RPBE at r2SCAN's lattice gives B on Ga's site next to B on Ga's site in wurtzite GaN in P63mc (charge +1, C1 symmetry) (remark: further local modes may be missing) a mean B–N distance over 3 neighbors of the defect B with the shorter nearest-N distance of 1.522 Å and an average B–N bond length (3 bonds) for the defect B atom farther from its nearest N of 1.623 Å.